formula  symmetry  functional  ⟨d⟩ from the Hg site to its 12 NNs [Å]
PtPdHg2  C2/m  PBE  2.994